compound, space group, system, method, result
Fe2O3, R-3c, "(10-11) surface, 7.8 Å film", DFT (PBEsol), density of electronic states g(E) within roughly 0.2 eV on either side of the Fermi level 0.653 states/eV per atom; spin polarization around the Fermi energy -54.03 %; max. atomic spin moment m_s 2.589 μ_B
HgPBr, Cm, "freestanding sheet, 3 layers", PBE+D3(BJ), density of electronic states g(E) within roughly 0.2 eV on either side of the Fermi level 0.149 states/eV per atom